Calculated properties

According to r2SCAN meta-GGA, Na2MgO2 in #62 has a formation energy of -1.93 eV/atom.
According to r2SCAN+rVV10, K2ZrS3 in Cmc21 has a formation energy of -1.72 eV/atom.
According to r2SCAN meta-GGA, pyrite-type CdO2 has a formation energy of -0.67 eV/atom.
At the HSE06 hybrid DFT level, half-Heusler LiAlSi shows a formation energy of -0.25 eV/atom.
According to r2SCAN+rVV10, Li3NbO4 in C2/m has a formation energy of -2.63 eV/atom.
At the r2SCAN meta-GGA level, WPdP8 in #2 shows a formation energy of -0.04 eV/atom.
According to DFT (PBEsol), CaCu5-type LaNi5 has a formation energy of -0.26 eV/atom. In the lab, LaNi5 (P6/mmm) shows a formation enthalpy of -161.4 kJ/mol (298 K, Al solution calorimetry).
At the r2SCAN+rVV10 level, AgAu(SeO4)2 in #2 shows a formation energy of -0.48 eV/atom.
According to r2SCAN+rVV10, AuSbS2 in P21 has a formation energy of -0.15 eV/atom.
According to r2SCAN meta-GGA, Na2GeWN4 in #7 has a formation energy of -0.54 eV/atom.
According to r2SCAN meta-GGA, VMoPt in P4/mmm has a formation energy of -0.15 eV/atom.
According to r2SCAN+rVV10, AgSnSb3Te3 in #160 has a formation energy of -0.07 eV/atom.
At the HSE06 hybrid DFT level, Li4FeAs2 in Pma2 shows a formation energy of -0.65 eV/atom.
At the r2SCAN meta-GGA level, NbN in #189 shows a formation energy of -1.34 eV/atom. Measurements on NbN (phase not stated) find a formation enthalpy of -56.2 kcal/mol (298 K).
According to r2SCAN+rVV10, CsCoTi2O6 in #12 has a formation energy of -2.69 eV/atom.
At the r2SCAN+rVV10 level, Ba2Ge3Te in #11 shows a formation energy of -0.79 eV/atom.